DFT results

With optB88-vdW, we obtain for Nb₃TaAsP₃ (space group Cm) (at 10 GPa) a D(E) averaged from about 0.2 eV below to about 0.2 eV above EF of 0.137 states/eV per atom. With r²SCAN, we obtain for PtFeBa₂O₆ (space group Fm-3m) a D(E) averaged from about 0.2 eV below to about 0.2 eV above EF of 0.338 states/eV per atom, a spin polarization P close to the Fermi level of -91.30 % and a highest spin magnetic moment among all atomic sites of 3.958 Bohr magnetons. Calculations on Ta2SiSeTe (space group P3m1) (-1% uniaxial strain along [1-100]) with rev-vdW-DF2 yield a D(E) averaged from about 0.2 eV below to about 0.2 eV above EF of 0.266 states/eV per atom, an E(ε) − E(0) of 0.888 meV/atom and a uniaxial stress (tension positive) of -1.315 GPa. With MS2, we obtain for HfN (space group P-62m) a D(E) averaged from about 0.2 eV below to about 0.2 eV above EF of 0.586 states/eV per atom. With r²SCAN, we obtain for RuMo₃CN (space group Imm2) (-1% uniaxial strain along [100]) (remark: doubtful: the average over energy may be far from the value at the Fermi level itself, and can even change the other way) a D(E) averaged from about 0.2 eV below to about 0.2 eV above EF of 0.634 states/eV per atom. With HSE06, we obtain for GaNi₄Zr₂Sb (space group P-3m1) (+2% uniaxial strain along [1-100]) a D(E) averaged from about 0.2 eV below to about 0.2 eV above EF of 0.417 states/eV per atom, an E(ε) − E(0) of 3.451 meV/atom and a uniaxial stress (tension positive) of 3.688 GPa. With r²SCAN, we obtain for In₃B₂P₅ (space group P4/mmm) a D(E) averaged from about 0.2 eV below to about 0.2 eV above EF of 0.328 states/eV per atom. With LDA, we obtain for PtTi₃Si₄ (space group Pm) (+1.5% uniaxial strain along [001]) a D(E) averaged from about 0.2 eV below to about 0.2 eV above EF of 0.617 states/eV per atom. Calculations on SnHf₂S₄Te₂ (space group P3m1) (-2.4% biaxial strain in the (0001) plane, other dimensions held) with LDA yield a D(E) averaged from about 0.2 eV below to about 0.2 eV above EF of 0.310 states/eV per atom. Calculations on CdNi₄Y (space group F-43m) (-1% biaxial strain in the (001) plane) with PBEsol yield a D(E) averaged from about 0.2 eV below to about 0.2 eV above EF of 0.738 states/eV per atom, an E(ε) − E(0) of 2.209 meV/atom and an average in-plane stress (tensile positive) of -2.420 GPa. Calculations on Pd₂S₃ (space group R-3m) with r²SCAN+rVV10 yield a D(E) averaged from about 0.2 eV below to about 0.2 eV above EF of 0.538 states/eV per atom, a Hill shear modulus of 35.93 GPa, an E_Hill of 93.61 GPa, an elastic stiffness coefficient c11 of 141.7 GPa, an elastic stiffness coefficient c12 of 73.19 GPa and an elastic stiffness coefficient c13 of 52.81 GPa. With HSE06, we obtain for Pt₄Mg₂B (space group Cmmm) (remark: doubtful: differences from other cells or methods may come from unequal k-meshes, smearings or other settings) a D(E) averaged from about 0.2 eV below to about 0.2 eV above EF of 0.226 states/eV per atom. Calculations on NiFe (space group Pm-3m) with LDA yield a D(E) averaged from about 0.2 eV below to about 0.2 eV above EF of 1.589 states/eV per atom, an average Fermi velocity of 2.417 10⁵ m/s, a spin polarization P close to the Fermi level of -80.02 % and a highest spin magnetic moment among all atomic sites of 2.525 Bohr magnetons. When Fe0.5Ni0.5 (alloy, Fm-3m) is measured, the ordered moment is 2.6 μB (for Fe, neutron diffraction and magnetometry). With LDA, we obtain for GaAlCo₂Fe₂Ti₂ (space group P-4m2) a D(E) averaged from about 0.2 eV below to about 0.2 eV above EF of 0.169 states/eV per atom. With PBEsol, we obtain for PbLu (space group I4₁/amd) a D(E) averaged from about 0.2 eV below to about 0.2 eV above EF of 0.369 states/eV per atom and an average Fermi velocity of 5.340 10⁵ m/s. With LDA, we obtain for Bi₄Sc₅S (space group I4/mmm) a D(E) averaged from about 0.2 eV below to about 0.2 eV above EF of 0.327 states/eV per atom.